Computed values

With ωB97X-D3(BJ), we obtain for gaseous AlCl3(PMe3)⁻ (doublet, in loosely held pieces, anion of: trichloro(trimethylphosphine)aluminium) (remark: the ion is at best metastable) a shortest Al-Cl distance of 2.187 Å and a Al-P distance of 5.313 Å. With ωB97X-D3(BJ), we obtain for gaseous AlCl3⁺ (doublet, cation of: aluminium trichloride) a shortest Al-Cl distance (center to ligand) of 2.004 Å, a longest Al-Cl distance (center to ligand) of 2.120 Å, a smallest Cl-Al-Cl angle of 80 degrees and a largest Cl-Al-Cl angle of 140 degrees.